Simulation summary

Q: What does DFT (r2SCAN) give for a neutral tin vacancy in PdSn2 (Fm-3m, cubic) (24-atom cell, Pd-rich growth conditions)?
A: The formation enthalpy is 0.35 eV.

Task: estimate the MACE-MPA-0+D3(BJ) (machine-learned potential) result for a neutral aluminum self-interstitial in Al3In4P7 (R3m, rhombohedral) (42-atom simulation cell, with respect to the elemental phases).
Answer: formation enthalpy 1.70 eV

Task: estimate the r2SCAN+D3(BJ) result for a neutral sulfur vacancy in a sheet of FGaS (48-atom simulation cell, with respect to the elemental phases).
Answer: formation enthalpy 3.57 eV

Task: estimate the r2SCAN+D3(BJ)-ATM+SOC result for a neutral antimony-on-gold antisite defect in AuInSb (F-43m, cubic) (48-atom simulation cell, with respect to the elemental phases) (remark: doubtful).
Answer: formation enthalpy 0.93 eV

Q: What does mBEEF give for a neutral Ti vacancy (6-fold site) in Ti3Nb3Si4 (Amm2) (30-atom cell, from the pure elements) (remark: doubtful: it includes the strain energy of another functional's geometry)?
A: The formation enthalpy is 3.80 eV.

Q: What does DFT (r2SCAN) give for a neutral molybdenum vacancy (next to 1 Mo and 11 Pd) in Mo3Pd13 (Amm2, orthorhombic) (32-atom cell, Mo-rich growth conditions)?
A: The formation enthalpy is 1.40 eV.

Q: What does PET-OMAD-S (machine-learned potential) give for a neutral tin-on-titanium antisite defect in HSnTi3 (Pm-3m, cubic) (35-atom simulation cell, with respect to the elemental phases)?
A: The formation enthalpy is 0.97 eV.

Q: What does r2SCAN+SOC give for a neutral selenium self-interstitial in AgSeTeY (Cmm2, orthorhombic) (32-atom simulation cell, with respect to the elemental phases) (remark: doubtful: it includes the strain energy of another functional's geometry)?
A: The formation enthalpy is 0.52 eV.

Task: estimate the hybrid DFT (HSE06) result for a neutral silver-on-lanthanum antisite defect (next to 4 Ag, 1 Al and 9 La) in AgAlLa4 (P4/mmm, tetragonal) (24-atom simulation cell, with respect to the elemental phases) (remark: doubtful: it includes the strain energy of another functional's geometry).
Answer: formation enthalpy -0.39 eV

Q: What does DFT (PBEsol) give for a neutral aluminum-on-antimony antisite defect (site 1 of 3) in Al5As3InSb3 (P3m1, trigonal) (36-atom simulation cell, with respect to the elemental phases)?
A: The formation enthalpy is 2.40 eV.

Task: estimate the PET-OMat-S (machine-learned potential) result for a neutral tantalum vacancy in Cr4TaW (F-43m, cubic) (24-atom simulation cell, with respect to the elemental phases).
Answer: formation enthalpy 4.24 eV

Q: What does PET-MAD-S 1.6 (machine-learned potential) give for a neutral Y vacancy (site 1 of 5) in La3Y12Sc (P4/mmm) (32-atom cell, from the pure elements)?
A: The formation enthalpy is 1.65 eV.

Task: estimate the DFT (PBEsol) result for a neutral nitrogen vacancy (next to 3 Mg and 3 Ta) in Mg5N8Ta3 (R-3m, rhombohedral) (32-atom simulation cell, with respect to the elemental phases).
Answer: formation enthalpy 3.55 eV

Q: What does PET-OMat-S (machine-learned potential) give for a neutral copper-on-palladium antisite defect in CuLaPdZn (R3m, rhombohedral) (32-atom simulation cell, with respect to the elemental phases)?
A: The formation enthalpy is 1.06 eV.

Task: estimate the r2SCAN+D3(BJ)-ATM result for a neutral magnesium vacancy (next to 3 S and 1 Se) in Mg3S2Se5Zn4 (R3m, rhombohedral) (42-atom simulation cell, with respect to the elemental phases).
Answer: formation enthalpy 6.43 eV

Q: What does hybrid DFT (HSE06) give for a neutral Sn vacancy in Pd8InSn2 (Immm) (33-atom cell, from the pure elements) (remark: doubtful: it includes the strain energy of another functional's geometry)?
A: The formation enthalpy is 3.74 eV.

Q: What does DFT (r2SCAN) give for a neutral ruthenium-on-platinum antisite defect in PtRu (P4/nmm, tetragonal) (36-atom cell, Ru-rich growth conditions)?
A: The formation enthalpy is 0.30 eV.

Q: What does MACE-MPA-0+D3(BJ) (machine-learned potential) give for a neutral scandium self-interstitial in LuO6Sc2Y (R3, rhombohedral) (40-atom simulation cell, with respect to the elemental phases)?
A: The formation enthalpy is 1.02 eV.

Task: estimate the hybrid DFT (HSE06) result for a neutral oxygen vacancy (site 3 of 4) in La4O7Rh (C2/m, monoclinic) (36-atom simulation cell, with respect to the elemental phases) (remark: doubtful: it includes the strain energy of another functional's geometry).
Answer: formation enthalpy 1.88 eV

Task: estimate the PET-MAD-S 1.6 (machine-learned potential) result for a neutral Y interstitial in La6YS8 (I4/mmm) (30-atom cell, from the pure elements).
Answer: formation enthalpy -1.55 eV

Task: estimate the hybrid DFT (HSE06) result for a neutral zirconium vacancy in AuInSnZr (Pmmm, orthorhombic) (32-atom simulation cell, with respect to the elemental phases) (remark: doubtful: it includes the strain energy of another functional's geometry).
Answer: formation enthalpy 1.31 eV

Task: estimate the DFT (r2SCAN) result for a neutral gallium vacancy (site 1 of 2) in AlCrGa2O6 (R3, rhombohedral) (40-atom simulation cell, with respect to the elemental phases) (remark: doubtful).
Answer: formation enthalpy 5.91 eV

Task: estimate the SevenNet-0 (machine-learned potential) result for a neutral In-on-Ga antisite in InGaF6 (P-31c) (48-atom cell, from the pure elements).
Answer: formation enthalpy 0.51 eV

Task: estimate the optB86b-vdW result for a neutral Sb vacancy (site 1 of 7) in In2Ga6AsSb7 (Cm) (48-atom cell, from the pure elements) (remark: doubtful: it includes the strain energy of another functional's geometry).
Answer: formation enthalpy 2.38 eV

Q: What does DFT (r2SCAN) give for a neutral hafnium self-interstitial in Hf3PtSe8 (P-3m1, trigonal) (36-atom simulation cell, with respect to the elemental phases) (remark: doubtful: it includes the strain energy of another functional's geometry)?
A: The formation enthalpy is -0.40 eV.

Task: estimate the DFT (PBEsol) result for a neutral carbon vacancy (site 1 of 2) in C3Ga2Hf5 (C2/m, monoclinic) (30-atom simulation cell, with respect to the elemental phases).
Answer: formation enthalpy 3.36 eV

Task: estimate the DFT (PBEsol) result for a neutral silicon self-interstitial in CGe5Si4 (Cm, monoclinic) (30-atom simulation cell, with respect to the elemental phases) (remark: doubtful: a reported test of magnetic order or of stability may not show what is said of it).
Answer: formation enthalpy -1.34 eV

Q: What does MACE-MPA-0 (machine-learned potential) give for a neutral nickel self-interstitial in Co2NiTe4 (I41/amd, tetragonal) (28-atom simulation cell, with respect to the elemental phases)?
A: The formation enthalpy is 0.49 eV.

Task: estimate the OFR2 result for a neutral gold vacancy (10-fold site) in Au5BiMg (P4/mmm, tetragonal) (28-atom simulation cell, with respect to the elemental phases) (remark: doubtful: it includes the strain energy of another functional's geometry).
Answer: formation enthalpy 0.85 eV

Task: estimate the DFT (PBEsol) result for a neutral barium self-interstitial in Ba2Sr7 (P-3m1, trigonal) (36-atom cell, Ba-rich growth conditions).
Answer: formation enthalpy 1.46 eV

Task: estimate the MACE-MPA-0 (machine-learned potential) result for a neutral Ga vacancy (site 2 of 8) in Ga8As7Sb (Pm) (32-atom cell, from the pure elements).
Answer: formation enthalpy 1.93 eV

Q: What does hybrid DFT (HSE06) give for a neutral mercury-on-zinc antisite defect (site 3 of 3) in Hg2Se2Te3Zn3 (Cm, monoclinic) (30-atom simulation cell, with respect to the elemental phases)?
A: The formation enthalpy is 0.89 eV.